Simulation summary

r2SCAN+rVV10 gives Ga5CuTe8 (P-42m) a theoretical Eg of 0.55 eV. HSE06 predicts that KClO4 (Pnma) has a theoretical Eg of 8.01 eV. Measurements on KClO4 (Pnma) find a band gap of 6.0 eV (approximate value). HSE06 predicts that KGdCO3F2 (Fddd) has a theoretical Eg of 6.82 eV. HSE06 gives Y2C3N6 (R-3c) a theoretical Eg of 5.22 eV.